Q: What does mBJ give for AlGa2N4Sc in Pm, #6 (remark: doubtful)?
A: The hole mass (harmonic mean over directions) is 0.684 m_e.

Q: What does RPBE give for InO3Sc in R3c, #161?
A: The hole mass (harmonic mean over directions) is 1.865 m_e.

Q: What does PBE+D4 give for AlGaO3 in R3m, #160 (+2% equibiaxial strain in (0001))?
A: The hole mass (harmonic mean over directions) is 0.717 m_e, the energy relative to the unstrained cell is 11.20 meV/atom and the mean in-plane stress, positive in tension is 8.871 GPa.

Q: What does GGA-PBEsol give for wurtzite-derived zinc silicon nitride (remark: doubtful)?
A: The hole mass (harmonic mean over directions) is 1.188 m_e.

Task: estimate the vdW-DF-cx result for HfGe3O8 in Immm (on the lattice of TiGe3O8).
Answer: hole mass (harmonic mean over directions) 1.501 m_e

Q: What does GGA-PBEsol give for AlGaN2 in Pm, #6 (+2.4% equibiaxial strain in (010)) (remark: doubtful)?
A: The hole mass (harmonic mean over directions) is 0.597 m_e.

Task: estimate the WC result for Li2O2Pb in C2/c, #15 (remark: doubtful).
Answer: hole mass (harmonic mean over directions) 1.441 m_e

Q: What does SCAN give for a 2D sheet of HfPtS2Se2 (+0.8% in-plane biaxial strain)?
A: The hole mass (harmonic mean over directions) is 0.359 m_e, the energy relative to the unstrained cell is 1.047 meV/atom and the mean in-plane stress, positive in tension is 0.703 N/m.

Task: estimate the LDA result for MgZnO2 in P-3m1 (-1.2% uniaxial strain along [11-20]).
Answer: hole mass (harmonic mean over directions) 1.194 m_e

Task: estimate the GGA-PBEsol result for Hg2S3SeZn2 in P3m1, #156 (remark: doubtful: the gap is so narrow that the bands may be inverted).
Answer: hole mass (harmonic mean over directions) 0.113 m_e

Q: What does GGA-PBEsol give for Ag2VNbO6 in Fm-3m?
A: The hole mass (harmonic mean over directions) is 1.558 m_e, the shear modulus (Hill average) is 74.19 GPa, the Young's modulus (Hill average) is 199.4 GPa, the elastic constant C11 is 345.2 GPa and the elastic constant C12 is 146.4 GPa.

Q: What does GGA-PBE give for Ga3InO6 in R3, #146 (in the unit cell of Al3InO6) (remark: doubtful)?
A: The hole mass (harmonic mean over directions) is 1.486 m_e.